{"formula": "Eu2H3Br", "sg": "P-3m1", "xc": "r2SCAN", "largest atomic spin magnetic moment [μ_B]": 6.559}
{"formula": "Ba₂Sc₂O₅", "sg": "No. 46", "case": "neutral copper in an interstitial position, periodic cell with 36 atoms", "xc": "PBEsol", "total spin moment per cell [μ_B]": 1, "largest atomic spin magnetic moment [μ_B]": 0.089}
{"formula": "(1 0 0) tetragonal chromium monoboride surface", "case": "t_film = 4.3 Å", "xc": "SevenNet-l3i5 (machine-learned potential)", "surface energy σ [J m-2]": 3.8}
{"formula": "(0 1 0) RbNa₂Bi surface", "sg": "No. 59", "case": "t_film = 10.8 Å", "xc": "vdW-DF", "remark": "doubtful: it includes the strain energy of another functional's geometry", "surface energy σ [J m-2]": 0.4}